formula, space group, system, theory, remark, result
SiI2OCH(CH2N(CH3)2)(CH3) on the Ni-terminated δ-Ni2Si(100) surface (b < a < c), -, -, RPBE//rev-vdW-DF2, the same calculation in rev-vdW-DF2 missed its lab check, "formation energy (against CH4(g), NH3(g), H2O(g), SiH4(g), HI(g) and H2(g)) 2.46 eV"
amorphous Si3N4 with 4.3 NH2 and 4.3 NH per nm², -, "reaction NH2* + pyrrole → NC4H4* + NH3, 1.16 nm² cell, gas at 10 Pa", transition-state theory on optB88-vdW//r2SCAN+rVV10, r2SCAN+rVV10 missed its lab check on sticking probabilities; its edge-sharing tetrahedra may be unusually reactive; one patch of a glass that a learned potential made; the slab has a lower form; with estimated vibrations, "log10 of the net turnover frequency in s⁻¹ at 150 °C, neglecting competing reactions -10.5; log10 of the net turnover frequency in s⁻¹ at 250 °C, neglecting competing reactions -8.6; log10 of the net turnover frequency in s⁻¹ at 350 °C, neglecting competing reactions -7.2; log10 of the net turnover frequency in s⁻¹ at 450 °C, neglecting competing reactions -6.3"
cubic IrAl, "Pm-3m, cubic", "free-standing [100] NW (diameter 0.83 nm), modeled as a periodic Al6Ir6 cell of 12 atoms", RPBE on rescaled r2SCAN geometries, not checked against measurements, excess energy with respect to bulk at 0 K 0.883 eV per atom; (E − E_bulk)/A at 0 K (A the nominal surface area) 2.13 J/m2
"bare cubic TaN(100), distorted", -, "O atom (bonded to C, and to Ta of the surface) of intact adsorbed acetic acid, coverage 0.65 per nm²", RPBE ΔSCF on r2SCAN+rVV10 geometries, "its lab check passed, but had no case like this; the thin slab distorts; the surface is metastable, as it has a lower form; the slab is probably too thin, so it may be 0.4 eV off; at best metastable, as a reacted form is lower", O 1s core-electron binding energy (CEBE) from E_F on a scale anchored to one measured line 531.77 eV